crystal; symmetry; case; theory; d_max from V to its first coordination shell [Å]; strain component in the direction normal to (001) [%]
vanadium nickel aluminum boride (V2NiAl2B2); Cmmm, No. 65; (001) biaxial strain, ε = -2%; r²SCAN; 2.236; 1.524